DFT results

Formula & Space group & System & Functional & Remark & Result \\
\hline
rhombohedral LaAlO3 & R-3c & Mo on Al's site, in the growth that favours it most, with chemical potentials relative to the elements of 0 eV for Mo and -3.65 eV for Al & r2SCAN with HSE06 band edges & not checked against measurements & formation energy at the VBM for charge state +3 -7.21 eV; formation energy at the VBM for charge state +2 -4.86 eV; formation energy at the VBM for charge state +1 -2.01 eV; formation energy at the VBM for charge state 0 1.38 eV; formation energy at the VBM for charge state -1 6.56 eV; formation energy ΔEf with the Fermi level at the center of the bandgap 0.46 eV \\
c-BAs & - & Au in an interstitial position, growth conditions chosen to minimise the dopant's formation energy, Au chemical potential -0.12 eV referenced to the element & r2SCAN with HSE06 band edges & a lower state may be missing; the defect may not keep this charge in a larger cell; not checked against measurements & formation energy at the VBM for charge state -2 12.16 eV \\
zinc blende InSb & F-43m, No. 216 & substitutional Bi impurity at the In site, each chemical potential set to the energy per atom of the pure element & HSE06 & an unsure finite-size correction; not checked against measurements & formation energy at the VBM for charge state 0 1.55 eV \\
zinc blende GaP & F-43m, No. 216 & substitutional Ba impurity at the Ga site, each chemical potential set to the energy per atom of the pure element & HSE06 & not converged with the cell's size; not checked against measurements & formation energy at the VBM for charge state +1 2.07 eV \\
ordered AlSb0.75As0.25 & P-43m, No. 215 & substitutional La impurity at the Al site, chemically ordered alloy, growth conditions giving the lowest formation energy, Δμ(La) = -2.54 eV, Δμ(Al) = 0 eV with respect to elemental La and Al & r2SCAN+rVV10 with HSE06 band edges & not converged with the cell's size; the defect may not keep this charge in a larger cell; not checked against measurements & formation energy at the VBM for charge state -1 4.25 eV \\
zinc blende ZnTe & - & Fe in an interstitial position, growth conditions chosen to minimise the dopant's formation energy, Fe chemical potential 0 eV referenced to the element & r2SCAN+rVV10 with HSE06 band edges & a lower state may be missing; the guest may have taken a host atom's site; not checked against measurements & formation energy at the VBM for charge state 0 2.84 eV; formation energy at the VBM for charge state -1 4.80 eV \\
ordered Mg0.75Cd0.25Te & P-43m, No. 215 & substitutional K impurity at the Cd site, chemically ordered alloy, growth conditions giving the lowest formation energy, Δμ(K) = -2.04 eV, Δμ(Cd) = -0.94 eV with respect to elemental K and Cd & r2SCAN+rVV10 with HSE06 band edges + a polaron self-interaction correction & not converged with the cell's size; not checked against measurements & formation energy at the VBM for charge state 0 1.77 eV \\
ferroelectric TaLiO3 & R3c, No. 161 & Cl in an interstitial position, growth conditions chosen to minimise the dopant's formation energy, Cl chemical potential -1.2 eV referenced to the element & r2SCAN with HSE06 band edges & a lower state may be missing; the guest may have taken a host atom's site; an unsure finite-size correction; not checked against measurements & formation energy at the VBM for charge state +5 -3.40 eV \\
ordered Ga0.25Al0.75P & P-43m, No. 215 & substitutional Sn impurity at the Al site, chemically ordered alloy, growth conditions giving the lowest formation energy, Δμ(Sn) = 0 eV, Δμ(Al) = -1.39 eV with respect to elemental Sn and Al & r2SCAN with HSE06 band edges & not checked against measurements & formation energy at the VBM for charge state +1 -1.09 eV; formation energy at the VBM for charge state -1 3.96 eV; formation energy ΔEf with the Fermi level at the center of the bandgap 0.06 eV \\
ordered Mg0.25Zn0.75Se & P-43m, No. 215 & Na in an interstitial position, ordered alloy, at the chemical-potential limit that minimizes the defect formation energy, μ_Na = -1.14 eV referenced to the element & r2SCAN with HSE06 band edges & a lower state may be missing; not checked against measurements & formation energy at the VBM for charge state +1 -0.52 eV; formation energy at the VBM for charge state -1 5.41 eV; formation energy ΔEf with the Fermi level at the center of the bandgap 0.80 eV \\
HfZrO4 & P-1 & Ca on Hf's site, an ordered alloy, in the growth that favours it most, with chemical potentials relative to the elements of -5.74 eV for Ca and -9.21 eV for Hf & r2SCAN with HSE06 band edges & not checked against measurements & formation energy at the VBM for charge state 0 3.44 eV; formation energy at the VBM for charge state -2 5.63 eV; formation energy ΔEf with the Fermi level at the center of the bandgap 0.25 eV \\
ordered In0.75Al0.25As & P-43m, No. 215 & substitutional Te impurity at the As site, chemically ordered alloy, growth conditions giving the lowest formation energy, Δμ(Te) = -0.35 eV, Δμ(As) = -0.2 eV with respect to elemental Te and As & r2SCAN+rVV10 with HSE06 band edges + a hydrogenic model with r2SCAN's band mass & not checked against measurements & formation energy at the VBM for charge state 0 0.54 eV \\